* Ga1 S3 Si1 (P-31m, #162): r2SCAN+rVV10 hydrogenic acceptor level depth EA − EV 174.2 meV, acceptor Bohr radius 3.3 Å, ε_static (point-charge screening) 12.5
* C40 CrSi2 (P6222): r²SCAN hydrogenic acceptor level depth EA − EV 6.0 meV, acceptor Bohr radius 22.2 Å, shallow-donor binding energy in the hydrogenic effective-mass approximation 4.7 meV, effective Bohr radius of a hydrogenic donor 28.6 Å, ε_static (point-charge screening) 53.8
* As1 Ga1 Se3 (Cmc2_1, #36): r2SCAN+rVV10 hydrogenic acceptor level depth EA − EV 17.4 meV, acceptor Bohr radius 16.6 Å, shallow-donor binding energy in the hydrogenic effective-mass approximation 9.1 meV, effective Bohr radius of a hydrogenic donor 31.4 Å, ε_static (point-charge screening) 25.6
* Li1 O2 Ta1 (P6_3/mmc, #194): r²SCAN hydrogenic acceptor level depth EA − EV 65.9 meV, acceptor Bohr radius 8.1 Å, ε_static (point-charge screening) 13.6
* Al1 Bi3 S6 (P2_1/m, #11): r2SCAN+rVV10 hydrogenic acceptor level depth EA − EV 17.1 meV, acceptor Bohr radius 12.8 Å, ε_static (point-charge screening) 33.7
* AlAsSe3 (Cmc21): r2SCAN+rVV10 hydrogenic acceptor level depth EA − EV 20.1 meV, acceptor Bohr radius 15.5 Å, ε_static (point-charge screening) 23.9
* In1 Sb1 Se1 (P2_1/m, #11): r2SCAN+rVV10 hydrogenic acceptor level depth EA − EV 112.8 meV, acceptor Bohr radius 6.6 Å, shallow-donor binding energy in the hydrogenic effective-mass approximation 46.2 meV, effective Bohr radius of a hydrogenic donor 16.2 Å, ε_static (point-charge screening) 9.5
* Bi1 Ge1 Te3 (R-3, #148): r2SCAN+rVV10 hydrogenic acceptor level depth EA − EV 16.9 meV, acceptor Bohr radius 15.1 Å, shallow-donor binding energy in the hydrogenic effective-mass approximation 3.0 meV, effective Bohr radius of a hydrogenic donor 95.3 Å, ε_static (point-charge screening) 25.5
* O11 Pb9 Ti1 (P4, #75): r2SCAN+rVV10 hydrogenic acceptor level depth EA − EV 98.8 meV, acceptor Bohr radius 3.9 Å, shallow-donor binding energy in the hydrogenic effective-mass approximation 21.4 meV, effective Bohr radius of a hydrogenic donor 17.1 Å, ε_static (point-charge screening) 19.9